Simulation summary

formula  space group  case  functional  result
HfPtS4  No. 12  -  PBE+D3(BJ)  Voigt–Reuss–Hill shear modulus 20.43 GPa; E_VRH 52.02 GPa; Poisson's ratio νH in the Hill approximation 0.273
CdZn2Te3  No. 156  Cu_{Zn} defect (site 1 of 2), 1/8 substitution  DFT (r2SCAN)  cell parameter a 4.386 Å; c lattice constant 10.91 Å; mean dopant-site bond length (CN = 4) 2.593 Å; relative change in mean atomic volume -1.366 %